At the PW91 level, yttrium orthoaluminate (YAlO3) [Imma] shows an effective mass of electrons of 0.80 m0.